Computed values

crystal, case, theory, remark, energy of the electron-impact ionisation cross-section maximum [eV]
gaseous ZnMe2(PH3), name: dimethyl(phosphine)zinc, binary-encounter-Bethe (BEB) theory on G0W0 levels//ωB97X-D3(BJ), not checked against measurements, 72
gaseous P(vinyl)2, name: divinylphosphorus, binary-encounter-Bethe (BEB) theory on G0W0 levels//ωB97X-D3(BJ), not checked against measurements, 66
gaseous SnEtCl, name: chloro(ethyl)tin, binary-encounter-Bethe (BEB) theory on G0W0 levels//ωB97X-D3(BJ), not checked against measurements, 62
gaseous borazine, -, binary-encounter-Bethe (BEB) theory on G0W0 levels//ωB97X-D3(BJ), not checked against measurements, 76
gaseous SnMe3(NiPr2), name: (diisopropylamido)trimethyltin, binary-encounter-Bethe (BEB) theory on G0W0 levels//ωB97X-D3(BJ), not checked against measurements, 70
gaseous Zn(vinyl)2, name: divinylzinc, binary-encounter-Bethe (BEB) theory on G0W0 levels//ωB97X-D3(BJ), not checked against measurements, 77
gaseous SeMe(NHMe), name: methyl(methylamido)selenium, binary-encounter-Bethe (BEB) theory on G0W0 levels//ωB97X-D3(BJ), not checked against measurements, 68
gaseous TeH(OtBu), name: (tert-butoxo)hydridotellurium, binary-encounter-Bethe (BEB) theory on Hartree-Fock orbitals with an ωB97M-V threshold, not checked against measurements, 72